1. W2Be3Si [P63/mmc]: r²SCAN total magnetic moment per atom 0.00 Bohr magnetons per atom
2. La23GdO31Cl8F [Cm]: r²SCAN (remark: the magnetic order is undecided) total magnetic moment per atom 0.12 Bohr magnetons per atom
3. lithium hexafluoroaurate [R-3]: r²SCAN+rVV10 total magnetic moment per atom 0.00 Bohr magnetons per atom
4. Mn3Al2Si4 [C222]: r²SCAN total magnetic moment per atom 0.00 Bohr magnetons per atom
5. CuV2F12 [P-1]: r²SCAN+U+rVV10 (remark: the magnetic order is undecided) total magnetic moment per atom 0.00 Bohr magnetons per atom
6. Mn3Hf2N5 [R-3m]: r²SCAN (remark: the magnetic order is undecided) total magnetic moment per atom 0.00 Bohr magnetons per atom
7. MgAl2TiO6 [R3]: r²SCAN+U total magnetic moment per atom 0.00 Bohr magnetons per atom
8. CsSc2PaS4 [P-6m2]: r²SCAN (remark: the magnetic order is undecided) total magnetic moment per atom 0.00 Bohr magnetons per atom
9. Ca5V3O13 [P-6]: r²SCAN total magnetic moment per atom 0.00 Bohr magnetons per atom
10. CsY3F10 [Fm-3m]: r²SCAN+rVV10 total magnetic moment per atom 0.00 Bohr magnetons per atom
11. Bi3PtGe2O11 [Pnnn]: r²SCAN total magnetic moment per atom 0.00 Bohr magnetons per atom
12. In3(PO4)2 [I-43d]: r²SCAN total magnetic moment per atom 0.00 Bohr magnetons per atom
13. Ca2TiO3 [P63/mmc]: r²SCAN total magnetic moment per atom 0.00 Bohr magnetons per atom
14. Fe6CoZn [P4/mmm]: r²SCAN total magnetic moment per atom 2.23 Bohr magnetons per atom
15. La2SeS2 [Pnma]: r²SCAN total magnetic moment per atom 0.00 Bohr magnetons per atom
16. TiW2Al [Fm-3m]: r²SCAN total magnetic moment per atom 0.12 Bohr magnetons per atom
17. LiPd2Al [I4/mmm]: r²SCAN total magnetic moment per atom 0.00 Bohr magnetons per atom
18. NaLiPbPt2Ir4B7N7Te12 [P3]: r²SCAN+rVV10 total magnetic moment per atom 0.00 Bohr magnetons per atom
19. KCu2PaSe4 [Cm]: r²SCAN total magnetic moment per atom 0.00 Bohr magnetons per atom
20. LiCaAs [P4/nmm]: r²SCAN+rVV10 total magnetic moment per atom 0.00 Bohr magnetons per atom
21. Ba5In3HfTa3O18 [P3m1]: r²SCAN total magnetic moment per atom 0.00 Bohr magnetons per atom
22. Sr2HgTeO6 [P21/c]: r²SCAN total magnetic moment per atom 0.00 Bohr magnetons per atom
23. zinc sulfate [P212121]: HSE06 total magnetic moment per atom 0.00 Bohr magnetons per atom
24. praseodymium niobate [C2/c]: r²SCAN (remark: 4f moments left out) total magnetic moment per atom 0.00 Bohr magnetons per atom
25. Mg15ZnGe16Sb31P [P1]: HSEsol total magnetic moment per atom 0.00 Bohr magnetons per atom
26. SrSc3O5 [Cmcm]: r²SCAN total magnetic moment per atom 0.00 Bohr magnetons per atom
27. PbFCl-type yttrium fluorosulfide: r²SCAN total magnetic moment per atom 0.00 Bohr magnetons per atom
28. YbMgSi [Pnma]: r²SCAN total magnetic moment per atom 0.00 Bohr magnetons per atom
29. Mg2Hf5O12 [P-1]: r²SCAN total magnetic moment per atom 0.00 Bohr magnetons per atom
30. Pd4Pt4Bi [I4/mmm]: r²SCAN total magnetic moment per atom 0.00 Bohr magnetons per atom
31. ZrFeGe2 [Pbam]: r²SCAN total magnetic moment per atom 0.00 Bohr magnetons per atom
32. Zn3Al2Sn3As8 [I-43m]: r²SCAN+rVV10 total magnetic moment per atom 0.00 Bohr magnetons per atom